First-principles data

compound & space group & system & method & remark & result \\
\hline
Pd$_{2}$As (palladium arsenide) & P31m & silicon-for-arsenic substitution (Si$_{As}$) (site 1 of 2), 1 out of 9 & r²SCAN+rVV10 & - & DOS near E$_{F}$ (about ±0.4 eV) 0.462 states/eV per atom \\
SnSeTe & - & As substituting for Se in a sheet, 14.3% As & DFT (r2SCAN) & - & DOS near E$_{F}$ (about ±0.4 eV) 0.315 states/eV per atom \\
ZrTiSe$_{4}$ (zirconium titanium selenide) & P2/m & bismuth-for-selenium substitution (Bi$_{Se}$) (next to 2 Ti and 1 Zr), -1.5% equibiaxial strain parallel to (100), Bi doping level 25% & DFT (r2SCAN) & - & DOS near E$_{F}$ (about ±0.4 eV) 0.489 states/eV per atom \\
Sn3Ge5 & P-43m & - & DFT (PBEsol) & - & DOS near E$_{F}$ (about ±0.4 eV) 0.077 states/eV per atom \\
PdCo$_{2}$Si$_{6}$ (palladium cobalt silicide) & P-3m1 & copper-for-palladium substitution (Cu$_{Pd}$), 1 out of 4 & rev-vdW-DF2 & - & DOS near E$_{F}$ (about ±0.4 eV) 0.251 states/eV per atom \\
SnSi$_{4}$C$_{2}$Ge$_{3}$ & Cm & antimony-for-germanium substitution (Sb$_{Ge}$) (site 3 of 3), 1 out of 9 & DFT (PBEsol) & - & DOS near E$_{F}$ (about ±0.4 eV) 0.102 states/eV per atom \\
Ru$_{3}$PtO$_{8}$ (ruthenium platinum oxide) & Cmmm & nitrogen-for-oxygen substitution (N$_{O}$) (site 2 of 3), 12.5% N doping & DFT (PBE) & doubtful: the average over energy may be far from the value at the Fermi level itself, and can even change the other way & DOS near E$_{F}$ (about ±0.4 eV) 0.530 states/eV per atom \\
W2C & P-31m & F substituting for C (site 1 of 2), 1 in 9 & SCAN & - & DOS near E$_{F}$ (about ±0.4 eV) 0.552 states/eV per atom \\
Sn2SSeTe2 & P3m1 & Bi substituting for Te (site 2 of 2), 25% Bi & LDA (VWN) & - & DOS near E$_{F}$ (about ±0.4 eV) 0.421 states/eV per atom \\
Fe5Co2MnPtNi & Pm & - & revPBE & - & DOS near E$_{F}$ (about ±0.4 eV) 0.907 states/eV per atom; spin polarisation of the electronic states near the Fermi level -52.30 %; maximum atom-resolved spin moment 2.933 μB \\
MgBi & P-6m2 & Au substituting for Bi, under +1% of biaxial strain in the (0001) plane, 1 in 18 & DFT (PBEsol) & - & DOS near E$_{F}$ (about ±0.4 eV) 0.517 states/eV per atom \\
delta′-niobium nitride & P6$_{3}$/mmc & neutral nitrogen self-interstitial (N$_{i}$), periodic cell with 36 atoms & RPBE & - & DOS near E$_{F}$ (about ±0.4 eV) 0.243 states/eV per atom \\
Sn$_{2}$Te$_{3}$Se & Cm & - & PBE+D3(BJ) & - & DOS near E$_{F}$ (about ±0.4 eV) 0.513 states/eV per atom \\
Sn4S5TeSe2 & Cm & Bi substituting for S (site 4 of 4), 1 in 10 & DFT (LDA) & - & DOS near E$_{F}$ (about ±0.4 eV) 0.225 states/eV per atom \\
hafnium trialuminide & C2/m & neutral antisite aluminum on the hafnium sublattice (Al$_{Hf}$), periodic cell with 32 atoms & DFT (r2SCAN) & - & DOS near E$_{F}$ (about ±0.4 eV) 0.288 states/eV per atom \\
TiNb$_{2}$N$_{3}$ (titanium niobium nitride) & Cmcm & - & r²SCAN+SOC & - & DOS near E$_{F}$ (about ±0.4 eV) 0.369 states/eV per atom \\
C15 NaAu$_{2}$ & - & neutral antisite sodium on the gold sublattice (Na$_{Au}$), periodic cell with 24 atoms & DFT (PBE) & - & DOS near E$_{F}$ (about ±0.4 eV) 0.255 states/eV per atom \\
intermetallic CaPd$_{5}$ & P6/mmm & +1.6% biaxial strain in the (0001) plane & DFT (r2SCAN) & - & DOS near E$_{F}$ (about ±0.4 eV) 0.778 states/eV per atom \\
intermetallic FeCoPtNi & Pmmm & gold-for-platinum substitution (Au$_{Pt}$), 25% Au doping, -1% biaxial strain in the (001) plane ({001} in the parent tetragonal cell) & DFT (PBE) & - & DOS near E$_{F}$ (about ±0.4 eV) 0.808 states/eV per atom; spin polarisation of the electronic states near the Fermi level -52.14 %; M$_{tot}$ per cell 21.99 μB; maximum atom-resolved spin moment 2.899 μB \\
W$_{2}$MoN$_{3}$ (tungsten molybdenum nitride) & P-6m2 & +2% biaxial strain in the (0001) plane & DFT (PBE) & - & DOS near E$_{F}$ (about ±0.4 eV) 0.544 states/eV per atom \\
Hf$_{2}$ZrC$_{3}$ (hafnium zirconium carbide) & P-3m1 & neutral hafnium vacancy (V$_{Hf}$), periodic cell with 24 atoms & DFT (PBEsol) & - & DOS near E$_{F}$ (about ±0.4 eV) 0.298 states/eV per atom \\
Hf$_{2}$Se$_{3}$Te & P3m1 & iodine-for-selenium substitution (I$_{Se}$) (site 2 of 3), 1 out of 12 & TPSS & - & DOS near E$_{F}$ (about ±0.4 eV) 0.248 states/eV per atom \\
TiVCN & P4/mmm & neutral antisite nitrogen on the carbon sublattice (N$_{C}$), periodic cell with 32 atoms & DFT (r2SCAN) & - & DOS near E$_{F}$ (about ±0.4 eV) 0.500 states/eV per atom \\
skutterudite nickel triphosphide & - & neutral phosphorus vacancy (V$_{P}$), periodic cell with 32 atoms & DFT (PBEsol) & - & DOS near E$_{F}$ (about ±0.4 eV) 0.380 states/eV per atom \\
AlB2-type yttrium diboride & - & sulfur-for-boron substitution (S$_{B}$), 1 out of 16 & DFT (r2SCAN) & - & DOS near E$_{F}$ (about ±0.4 eV) 0.264 states/eV per atom \\
TaNb$_{3}$As$_{2}$P$_{2}$ & Cm & sulfur-for-phosphorus substitution (S$_{P}$) (next to 6 Nb), 25% S doping & DFT (PBE) & - & DOS near E$_{F}$ (about ±0.4 eV) 0.276 states/eV per atom \\
Hf$_{5}$NbC$_{6}$ (hafnium niobium carbide) & P-3m1 & - & DFT (LDA) & - & DOS near E$_{F}$ (about ±0.4 eV) 0.209 states/eV per atom \\
GaSn15Ge16 & I-43m & - & DFT (r2SCAN) & doubtful & DOS near E$_{F}$ (about ±0.4 eV) 0.111 states/eV per atom \\
SrAlGe (strontium aluminum germanide) & P-6m2 & - & DFT (PBEsol) & - & DOS near E$_{F}$ (about ±0.4 eV) 0.395 states/eV per atom \\
NbMo$_{3}$C$_{2}$N$_{2}$ & P3m1 & sulfur-for-nitrogen substitution (S$_{N}$) (next to 3 Mo and 3 Nb), +1.2% biaxial strain in the (0001) plane, 1/8 doping & DFT (r2SCAN) & - & DOS near E$_{F}$ (about ±0.4 eV) 0.284 states/eV per atom \\
4H-niobium diselenide & P-6m2 & - & r²SCAN+D3(BJ) & doubtful & DOS near E$_{F}$ (about ±0.4 eV) 0.705 states/eV per atom \\
intermetallic CoNiAlIn & I4/mmm & - & RPBE & - & DOS near E$_{F}$ (about ±0.4 eV) 0.510 states/eV per atom; spin polarisation of the electronic states near the Fermi level 1.87 %; maximum atom-resolved spin moment 0.664 μB \\